{"compound": "Mg₂AlNb₆C₃", "space_group": "Cm, monoclinic", "method": "PET-OMAD-S (machine-learned potential)", "average volume per atom [A^3/atom]": 15.1}
{"compound": "In₃Al₂PAs₄", "space_group": "Imm2, orthorhombic", "system": "Se atom occupying an As lattice site (site 4 of 4), sublattice concentration 1/20", "method": "r2SCAN+D3(BJ)", "theoretical maximum gap around the Fermi energy [eV]": 0.986, "theoretical HOMO-LUMO energy gap ΔEHL [eV]": 0.000}
{"compound": "CaY₂O₂", "space_group": "I4/mmm, tetragonal", "method": "MS-PBEl", "density of states within about 0.2 eV of the Fermi energy [states/eV per atom]": 0.516}
{"compound": "PdNiSn₄", "space_group": "P2₁/c, monoclinic", "system": "(001) surface plane, t_film = 10.2 Å", "method": "HSE06", "density of states within about 0.2 eV of the Fermi energy [states/eV per atom]": 0.310}
{"compound": "AuAsTe", "space_group": "P2₁/c, monoclinic", "method": "TM", "density of states within about 0.4 eV of the Fermi energy [states/eV per atom]": 0.254}
{"compound": "MgLa₃Pt₂AuIn₂", "space_group": "Amm2, orthorhombic", "system": "(110) surface plane, t_film = 8.0 Å", "method": "PBEsol", "surface formation energy [J/m²]": 1.16}
{"compound": "TaNb3C2N2", "space_group": "P-6m2", "system": "(11-20) surface, 6.0 Å film", "method": "r2SCAN", "average distance from each atom to its closest neighbor [Å]": 2.070, "distance between the top and bottom atomic planes of the slab [Å]": 4.507, "closest atom–atom distance [Å]": 1.984}
{"compound": "Zr₂SnPtSe₈", "space_group": "P3m1, trigonal", "system": "neutral Se interstitial, 36 atoms per supercell", "method": "HSE06+D3(BJ)", "theoretical maximum gap around the Fermi energy [eV]": 0.363, "theoretical HOMO-LUMO energy gap ΔEHL [eV]": 0.363}
{"compound": "Y₄SiGeTe₂", "space_group": "P2/m, monoclinic", "system": "Bi atom occupying a Te lattice site (site 1 of 2), sublattice concentration 1/8", "method": "TASK", "density of states within about 0.4 eV of the Fermi energy [states/eV per atom]": 0.221}
{"compound": "Bi₃Sb₅O₁₄", "space_group": "P1, triclinic", "method": "r2SCAN", "hole effective mass (harmonic mean over directions) [m_0]": 2.299, "median of the energy distribution of optical transitions [eV]": 6.374}
{"compound": "SrCa₂YPd", "space_group": "P4/mmm, tetragonal", "system": "neutral Ca-site vacancy (site 2 of 2), pure-element reservoirs, 30-atom supercell", "method": "PBEsol", "E_form [eV]": 1.24}
{"compound": "Sc2Ti2Sn2N", "space_group": "I4/mmm", "method": "MACE-MPA-0 (machine-learned potential)", "incompressibility [GPa]": 68}
{"compound": "CdS", "space_group": "R3m, rhombohedral", "system": "(11-20) surface plane, t_film = 4.1 Å", "method": "PBEsol", "surface formation energy [J/m²]": 0.36}
{"compound": "ScTiNi₄Al₂", "space_group": "Amm2, orthorhombic", "method": "PBEsol", "average volume per atom [A^3/atom]": 13.5}
{"compound": "In₄GaAl₃P₈", "space_group": "Pm, monoclinic", "system": "neutral In-site vacancy (site 4 of 4), pure-element reservoirs, 32-atom supercell", "method": "r2SCAN", "remark": "doubtful", "E_form [eV]": 4.39}
{"compound": "Li2CdGe", "space_group": "Fm-3m", "system": "(110) surface, 4.5 Å film", "method": "r2SCAN+rVV10", "remark": "doubtful: it includes the strain energy of another functional's geometry", "surface formation energy [J/m²]": 0.60}
{"compound": "CsKAgSb", "space_group": "P2₁/m, monoclinic", "system": "neutral Sb-site vacancy, 32 atoms per supercell", "method": "HSE06", "remark": "doubtful", "net spin magnetisation per cell [μB]": 1}
{"compound": "WC-type NbN", "space_group": "P-6m2", "system": "La substituting for Nb, 1 in 18", "method": "vdW-DF3-opt1", "density of states within about 0.4 eV of the Fermi energy [states/eV per atom]": 0.237}
{"compound": "L12 Ni₃Sn", "system": "Na atom occupying a Sn lattice site, sublattice concentration 1/8", "method": "HSE06", "density of states within about 0.4 eV of the Fermi energy [states/eV per atom]": 0.317, "electron spin polarization in an energy window around EF [%]": -0.75, "net spin magnetisation per cell [μB]": 6.546, "maximum spin magnetic moment on a single atom [μB]": 0.412}
{"compound": "InFeB2O6", "space_group": "R-3", "system": "Pb substituting for In, 1 in 4", "method": "r2SCAN+rVV10", "remark": "not the ground state", "net spin magnetisation per cell [μB]": 19, "maximum spin magnetic moment on a single atom [μB]": 4.116}
{"compound": "UCrO4", "space_group": "P21/c", "method": "PBEsol+U", "maximum spin magnetic moment on a single atom [μB]": 2.706}
{"compound": "Ni₉Pb₂Ge", "space_group": "P-3m1, trigonal", "method": "PBEsol", "average volume per atom [A^3/atom]": 12.5}
{"compound": "Ba₃Zn₄Ge₂", "space_group": "C2/m, monoclinic", "system": "neutral B at an interstitial site, 27 atoms per supercell", "method": "r2SCAN", "density of states within about 0.4 eV of the Fermi energy [states/eV per atom]": 0.498}
{"compound": "Hf₅AgSn₃", "space_group": "P6₃/mcm, hexagonal", "system": "Zr atom occupying a Hf lattice site (7-fold site), sublattice concentration 1/20", "method": "r2SCAN", "lattice parameter a [Å]": 8.637, "c [Å]": 5.863, "average bond length at the dopant site (7 nearest neighbors) [Å]": 2.956, "volume change per atom [%]": 0.185}
{"compound": "HfWO5", "space_group": "Pm", "system": "neutral O vacancy (site 5 of 10), 28-atom cell", "method": "r2SCAN", "remark": "doubtful: the result may have an error that comes from the set-up or the analysis", "average outward breathing displacement of the defect's nearest neighbours [Å]": 0.669}
{"compound": "ZrPtZn2", "space_group": "F-43m", "system": "Ag substituting for Zn (next to 4 Pt and 4 Zn), 1 in 16", "method": "PBEsol", "density of states within about 0.4 eV of the Fermi energy [states/eV per atom]": 0.438}
{"compound": "In2Al3P2As3", "space_group": "C2", "system": "neutral P interstitial, 30-atom cell", "method": "HSE06", "maximum host-atom displacement [Å]": 1.173}
{"compound": "Co₄Fe₄Pd₃PtNi₄", "space_group": "C2/m, monoclinic", "method": "BEEF-vdW", "net magnetic moment μ [μ_B/atom]": 1.38}
{"compound": "Ca3MgO4", "space_group": "Pmmm", "system": "neutral Mg interstitial, 32-atom cell, from the pure elements", "method": "LDA", "remark": "doubtful: it includes the strain energy of another functional's geometry", "E_form [eV]": 5.11}
{"compound": "Ge7Si9", "space_group": "Cm", "system": "P substituting for Si (site 9 of 9), 1 in 27", "method": "GFN1-xTB (tight binding)", "theoretical maximum gap around the Fermi energy [eV]": 0.351, "theoretical HOMO-LUMO energy gap ΔEHL [eV]": 0.000}
{"compound": "Sc₅CO₅", "space_group": "C2/m, monoclinic", "system": "(100) surface plane, t_film = 4.7 Å", "method": "HSE06", "theoretical band-gap energy [eV]": 0.00}
{"compound": "Sc₆HfZrO₂", "space_group": "Cm, monoclinic", "method": "optPBE-vdW", "E_f [eV/atom]": -1.24}